Calculated properties

MFM capacitor at V = 0 (film: Pca21 Hf0.5Zr0.5O2 (111), both electrodes: Ru (0001)), 6 cation planes thick, ordered alloy, hcp Ru strained to fit the film, abrupt single-domain model, polarization counted from cubic fluorite, with 1/2 O added and 1/2 H added for each outermost cation at its top interface, at the bottom electrode by PBEsol with a finer k-mesh on r2SCAN+rVV10 geometries (remark: the same calculation in r2SCAN+rVV10 missed its lab check; includes any change in the interface's bonding) → change in the electron barrier on polarization switching (pointing away from the electrode minus toward it) -0.07 eV
gas-phase reaction ZnMe(OiPr) → ZnMe + OiPr by PBE0-D3(BJ) → Zn-O distance to the leaving ligand in the reactant 1.770 Å, total Wiberg-Mayer bond order to the leaving ligand 0.41, relaxed force constant of the bond that breaks 332 N/m, Bader charge on the leaving ligand in the reactant -0.64 e, electronic dissociation energy to unrelaxed fragments 372 kJ/mol
GaAs (gallium monoarsenide) in #216, As_Ga at the (111) intrinsic stacking fault, in the q = 0 charge state by HSE06 on r2SCAN geometries (VASP) (remark: not checked against measurements) → segregation energy (on the site nearest the fault plane, negative if bound) -0.169 eV
MgO (magnesium monoxide), Y dopant on a Mg site, in the q = +1 charge state by DFT (r2SCAN) (remark: such values missed their lab check, which had only other elements; the frozen core may make Mg's shifts 10 to 20% too large) → initial-state Mg 2p binding-energy shift from the perfect crystal (mean over 9 atoms 3.1 Å from the defect's centre) 0.52 eV
bare Ru(0001) surface, reaction [CHO2]* + Ru(EtCp)2 → EtCp* + [CHO2]Ru(EtCp)* (Ru(EtCp)2 = bis(ethylcyclopentadienyl)ruthenium) at a full inhibitor layer of HCOOH (bound by HCOOH → CHO2* + ½ H2; 7.6 per nm²), 1.57 nm² slab cell, gas phase at 10 Pa by transition-state theory on r2SCAN+rVV10 (remark: not checked against measurements; from a constrained structure, not a true saddle; its electronic state is in doubt; the final products' energy is unknown; with estimated vibrations) → log10 of the net rate per site in s⁻¹, ignoring competing reactions (150 °C) -47.5, log10 of the net rate per site in s⁻¹, ignoring competing reactions (250 °C) -38.8, log10 of the net rate per site in s⁻¹, ignoring competing reactions (350 °C) -32.8
substrate-free HfO2 film 6 cation layers thick, cut parallel to the (110) plane of the tetragonal P42/nmc crystal, indices based on a 3.6 × 3.6 × 5.2 Å unit cell, Cl substituted for 1 O per 26 Å² on each face, 2 Cl per O removed by one-shot HSE06 on r2SCAN+rVV10 orbitals and geometries (remark: not checked against measurements; the film left that phase as it relaxed, and what it became depends on the search; the bare film was held to its symmetry) → energy change from the bare film (per O replaced by 2 Cl, taking up HCl and giving off H2O, negative if favorable) -2.046 eV
bare TiN(100) surface, reaction [C2H2N3]* + MoCl5 → Cl* + [C2H2N3]MoCl4* at a full inhibitor layer of 1,2,4-triazole (bound by triazole → C2H2N3* + ½ H2; 5.6 per nm²), 1.78 nm² slab cell, gas phase at 10 Pa by transition-state theory on rev-vdW-DF2//r2SCAN+rVV10 (remark: not checked against measurements; from a constrained structure, not a true saddle; its electronic state is in doubt; the final products' energy is unknown; with estimated vibrations) → log10 of the net rate per site in s⁻¹, ignoring competing reactions (250 °C) -39.2, log10 of the net rate per site in s⁻¹, ignoring competing reactions (400 °C) -31.0, log10 of the net rate per site in s⁻¹, ignoring competing reactions (550 °C) -25.7
amorphous Al2O3 with 7.2 OH per nm², reaction MoCp2H2 → MoH(C5H5)2* + H* (MoCp2H2 = bis(cyclopentadienyl)dihydridomolybdenum), 1.11 nm² cell by optB88-vdW//r2SCAN+rVV10 (remark: r2SCAN+rVV10 missed its lab check on barriers; one patch of a glass that a learned potential made; the slab has a lower form) → activation barrier (from the adsorbed state) 1.96 eV, transition-state energy (relative to the separated reactants) 0.70 eV
hafnon (hafnium(IV) silicate), Si monovacancy neighboring H at an interstitial site, charge -3, C1 but nearly Cs symmetry, local vibrational mode: the only one, mainly a stretch of O-H by DFT (r2SCAN) → share of the mode's kinetic energy (on the defect's H) 0.94, share of the mode's kinetic energy (on an O 0.98 Å from the defect's H) 0.06, angle of the motion from the c axis (for the defect's H) 31 degrees
dication [Pd(H2O)4]²⁺ in water, square planar, S = 0 by B3LYP-D4/C-PCM with 12 explicit outer waters (remark: a structure keeps a stray imaginary mode) → mean bond length from Pd to water 2.038 Å, mean number of hydrogen bonds donated to the outer waters 8, mean number of hydrogen bonds accepted from the outer waters 2
amorphous InGaZnO4 (cooled at 3 K/ps), 96 O atoms, defect-free, quenched sample 7 by DFT (r2SCAN) (remark: not checked against measurements; a learned potential made the glass) → mean initial-state O 1s binding-energy shift (of the 6 bonded to 3 In and 1 Zn, relative to the mean of all) -0.02 eV, mean initial-state O 1s binding-energy shift (of the 8 bonded to 1 In and 2 Ga, relative to the mean of all) 0.18 eV, mean initial-state O 1s binding-energy shift (of the 6 bonded to 1 In, 2 Ga and 1 Zn, relative to the mean of all) 0.17 eV, mean initial-state O 1s binding-energy shift (of the 9 bonded to 1 In, 1 Ga and 1 Zn, relative to the mean of all) -0.19 eV, mean initial-state O 1s binding-energy shift (of the 8 bonded to 1 In, 1 Ga and 2 Zn, relative to the mean of all) 0.25 eV, mean initial-state O 1s binding-energy shift (of the 5 bonded to 1 In and 3 Zn, relative to the mean of all) -0.05 eV
NH2/NH-terminated amorphous Si3N4 (4.3 NH2/nm², 4.3 NH/nm²), (cyclopentadienyl)trimethoxohafnium adsorbed on a full inhibitor layer of acetylacetone (enol) (bound by Hacac + NH2* → C5H7O2* + NH3; 3.4 per nm²), 1.16 nm² slab cell, gas phase at 10 Pa by transition-state theory on ωB97M-V//r2SCAN+rVV10 (remark: not checked against measurements; one patch of a glass that a learned potential made; the slab has a lower form; with estimated vibrations) → log10 of the equilibrium fractional coverage by the intact molecule, ignoring reactions (250 °C) -6.4